[HSE06+SOC] AgBiO₈W₂ (space group C2/m), electrons: Seebeck coefficient S at T = 900 K and doping concentration 1e+18 cm⁻³ = -693 μV K⁻¹, Seebeck coefficient S at T = 900 K and doping concentration 1e+19 cm⁻³ = -495 μV K⁻¹, Seebeck coefficient S at T = 900 K and doping concentration 1e+20 cm⁻³ = -298 μV K⁻¹, Seebeck coefficient S at T = 900 K and doping concentration 1e+21 cm⁻³ = -108 μV K⁻¹